Simulation summary

(1 1 0)-oriented Sc2TiAs3 surface (No. 139), 10.6 Å slab
functional: WC
workfunction: 3.9 eV

IrPt2S6 (No. 12), freestanding sheet, 1-layer-thick film
functional: rVV10
workfunction: 6.2 eV

(1 0 1)-oriented Au5Zn4Ge surface (No. 123), 12.5 Å slab
functional: vdW-DF
workfunction: 4.3 eV

Hf2SSe3, neutral V_Hf (site 3 of 3) in a sheet, 36-atom supercell
functional: r²SCAN
remark: doubtful
workfunction: 6.2 eV

(1 1 0)-oriented Ba5Mg surface (No. 12), 8.3 Å slab
functional: HSE06
workfunction: 2.3 eV

(0 0 1)-oriented Ni2Cu surface (No. 141), 5.2 Å slab
functional: HISS
remark: doubtful
workfunction: 4.2 eV

(11-20)-oriented Sc3Sb2S surface (No. 164), 5.9 Å slab
functional: r²SCAN+SOC
workfunction: 4.0 eV

(10-11)-oriented In3Se2 surface (No. 166), 3.5 Å slab
functional: PBEsol
remark: doubtful
workfunction: 4.2 eV

HfAs (Cmcm), (001) surface, 17.5 Å film
functional: PBEsol
workfunction: 3.4 eV

(0 1 0)-oriented TaNiGe surface (No. 62), 7.5 Å slab
functional: r²SCAN
workfunction: 4.7 eV

V2Ru (P-3m1), (10-11) surface, 10.7 Å film
functional: HSE06
workfunction: 3.9 eV

Co2PtPd (P4/nmm), (100) surface, 5.3 Å film
functional: r²SCAN
workfunction: 4.9 eV

(1 0 0)-oriented Ni3Al surface (No. 59), 4.0 Å slab
functional: r²SCAN+rVV10
workfunction: 5.0 eV

Pt2Se3Te, neutral V_Pt (next to 4 Se and 2 Te) in a sheet, 24-atom supercell
functional: r²SCAN+D3(BJ)
remark: doubtful
workfunction: 5.4 eV

(1 0 0)-oriented Fe8Sn surface (No. 139), 11.3 Å slab
functional: r²SCAN
remark: doubtful
workfunction: 3.9 eV

Ru4Ni3, (100) surface slab, t_film ≈ 8 Å, surface ∥ parent {221}_cubic
functional: optB86b-vdW
workfunction: 4.8 eV

(1 0 0)-oriented Ca5Ag surface (No. 12), 12.1 Å slab
functional: r²SCAN+rVV10
workfunction: 3.0 eV

Pd2AgSb, (110) surface slab, approximately 9 Å thick, indexed in the ordered unit cell, with Au on the outermost Ag sites
functional: r²SCAN
workfunction: 4.9 eV

(1 1 0)-oriented Zr2MoAu surface (No. 123), 9.6 Å slab
functional: optB88-vdW
workfunction: 4.4 eV

(1 0 0)-oriented BaMgAu surface (No. 129), 13.4 Å slab
functional: r²SCAN
workfunction: 2.8 eV

(1 0 0)-oriented Au8Al surface (No. 12), 4.4 Å slab
functional: r²SCAN
workfunction: 4.9 eV

(0 1 0)-oriented Ti3VC2N2 surface (No. 12), 7.5 Å slab
functional: HSE06
workfunction: 3.6 eV

(10-10)-oriented Ta2Fe3Ga surface (No. 194), 12.5 Å slab
functional: PBEsol
workfunction: 4.4 eV

ZrTi4Ir (C2/m), (100) surface, 16.1 Å film
functional: r²SCAN
workfunction: 3.5 eV

(11-20)-oriented BaSrZnAl surface (No. 160), 6.7 Å slab
functional: HSE06
workfunction: 2.9 eV

GeSbTe3, Pb substituting for Sb in a sheet, 1 in 8
functional: HSE06
workfunction: 5.1 eV

(0 0 1)-oriented YP5 surface (No. 11), 10.3 Å slab
functional: r²SCAN
workfunction: 4.0 eV

(1 0 0)-oriented Ti2Pt3Zn surface (No. 12), 8.2 Å slab
functional: r²SCAN+rVV10
workfunction: 4.2 eV

TaMoSe3Te (No. 8), freestanding sheet, number of layers: 2
functional: rVV10
workfunction: 5.2 eV

(1 0 0)-oriented Ca2MgRh2 surface (No. 127), 13.9 Å slab
functional: LDA
workfunction: 3.2 eV

NiAuAgIn2 (P3m1), (11-20) surface, 6.6 Å film
functional: r²SCAN
workfunction: 4.5 eV

(1 1 0)-oriented W5As4 surface (No. 87), 6.8 Å slab
functional: HSE06
workfunction: 4.1 eV